HfZrO4 [P-4m2], +1.5% shear strain between [001] and [110] / PET-OMAD-S (machine-learned potential) / energy relative to the unstrained cell 0.308 meV/atom / shear stress 0.552 GPa
Cd1 S3 Se1 Zn3 [R3m] / Stillinger-Weber (force field) / elastic constant C44 34.36 GPa / Poisson's ratio (Hill average) 0.304 / longitudinal speed of sound in a polycrystal 5.352 km/s / transverse speed of sound in a polycrystal 2.839 km/s / elastic Debye temperature 337.9 K
ordered Mg0.2Cd0.8S [R3m] / mBJ / hole mass (harmonic mean over directions) 0.674 m_e
Al2 Ga1 In1 N4 [I-4], under biaxial strain of +3% in the (001) plane, other dimensions fixed / DD-r2SCANH / calculated smallest direct gap 3.288 eV
ZnSnTeO6 [P312] / PBEsol / static dielectric constant 15.0
Pt1 S2 Te2 Zr1 [P3m1] / r2SCAN+rVV10 (remark: without LO-TO splitting) / highest zone-center phonon frequency 309 cm-1
Be4 O3 S1 [Amm2], (001)-plane biaxial strain: +1% / SevenNet-0 (machine-learned potential) / volume 9.0 Å³/atom
Al1 B1 P2 [P-4m2] / PBEsol / mean electron effective mass 0.43 m_e